We ran spin-polarised G₀W₀@r2SCAN on BiMg2FeO6 (space group R3) (start: r²SCAN) and found that its energy separation from the CBM up to the lowest empty d state in one-shot GW on r2SCAN is 0.42 eV.
When copper metavanadate (CuV2O6) (space group P-1) (start: r²SCAN) is calculated with spin-polarised G₀W₀@r2SCAN, the energy separation from the CBM up to the lowest empty d state in one-shot GW on r2SCAN is 0.00 eV.
When Rb2NiO2 (space group I4/mmm) (start: r²SCAN) is calculated with spin-polarised G₀W₀@r2SCAN, the energy separation from the CBM up to the lowest empty d state in one-shot GW on r2SCAN is 0.00 eV.